First-principles data

## aqueous-phase [Fe(H3SiO4)2(H2O)4], octahedral, quintet, ligand bound by 2 O, protonated at O ×6; ligand, in any protonation state: silicate
B3LYP-D4/C-PCM with 12 explicit outer waters results
d_av(Fe–O_ligand): 2.111 Å
average Fe–OH₂ bond length: 2.216 Å
no. of H-bonds donated to outer H₂O: 8
no. of H-bonds accepted from outer H₂O: 7